the Zr-In-Cd compound Zr5In2Cd (space group I4/mmm) was studied in DFT-PBEsol, where its heat of formation equals -0.25 eV/atom.
CsScMnI6 (cesium scandium manganese iodide) (space group P312) (under biaxial strain of -1.5% in the (0001) plane) was studied in MGGAC, where its largest local magnetic moment (spin contribution) equals 4.504 μ_B.